tetragonal LiTc2B2 (No. 127) / PBEsol / atomic volume: 9.6 A^3/atom
cubic Hf3InB (No. 221) / PBEsol / atomic volume: 18.9 A^3/atom